Simulation summary

HSE06 on r2SCAN geometries run on amorphous In-Ga oxide (In:Ga = 1:5), O atom (bonded to 3 In at 2.07 to 2.09 Å), defect-free, quenched sample 3 (remark: such values missed their lab check; a learned potential made the glass) finished: C_Q(¹⁷O) = 4.55 MHz
DFT-r2SCAN run on amorphous GaZnO_x (Ga/Zn = 5/1), O atom (bonded to 3 Ga; 3.19 Å from the defect) at interstitial H (charge -1; as a hydroxyl; nearest metals Ga at 2.4 Å, Ga at 2.5 Å, Ga at 2.9 Å, Ga at 3.0 Å and Ga at 3.2 Å) (remark: such values missed their lab check; a learned potential made the glass; metals trap two of the electrons; includes a lasting rearrangement of the glass; the sign means little, as η is near 1) finished: C_Q(¹⁷O) = 4.42 MHz, electric field gradient asymmetry parameter = 0.93
HSE06 on r2SCAN geometries run on non-crystalline In–Ga–Zn oxide with [In]:[Ga]:[Zn] = 3:2:1, O atom (bonded to 1 In and 2 Ga; 3.80 Å from the defect) at an O vacancy (charge 0; the missing O was bonded to 2 In, 1 Ga and 1 Zn; nearest metals In at 1.7 Å, Ga at 1.8 Å, Zn at 2.2 Å, In at 2.4 Å and In at 3.4 Å) (remark: such values missed their lab check; a learned potential made the glass; the sign means little, as η is near 1) finished: C_Q(¹⁷O) = 4.23 MHz
HSE06 on r2SCAN geometries run on amorphous InZnO_x (In/Zn = 2/1), O atom (bonded to 2 In and 2 Zn; 3.35 Å from the defect) at interstitial H (charge +1; as a hydroxyl; nearest metals In at 2.6 Å, In at 2.7 Å, In at 2.7 Å, Zn at 2.8 Å and In at 2.9 Å) (remark: such values missed their lab check; a learned potential made the glass; includes a lasting rearrangement of the glass) finished: C_Q(¹⁷O) = 3.48 MHz